Calculated properties

## NbMn₈Ni₃ in #156
N12 results
remark: doubtful
average volume per atom: 11.3 Å^3/atom

## Ruddlesden–Popper Sr₃V₂O₇, +3.6% [100] uniaxial strain
CHGNet 0.3.0 (machine-learned potential) results
energy relative to the unstrained structure: 4.467 meV/atom
uniaxial normal stress (compression negative): 3.146 GPa